crystal	symmetry	method	remark	highest optical phonon frequency at Γ [cm-1]
WC-type NbN	P-6m2	DFT-HSE06	without LO-TO splitting	562